{"formula": "hexagonal Nb3VAu3", "sg": "P-6m2", "xc": "DFT (r2SCAN)", "remark": "not the ground state", "average DOS within approximately ±0.4 eV of the Fermi level [states/eV per atom]": 0.912, "near-EF spin polarization [%]": 6.32, "maximum phonon frequency at Γ (simulation cell) [cm^-1]": 269.7, "highest spin magnetic moment among all atomic sites [μB]": 2.442}